Simulation summary

crystal; symmetry; system; theory; median of the energy distribution of optical transitions [eV]
Cs2AlGaC4O12; P-1; -2% uniaxial deformation along [100]; mBJ; 15.42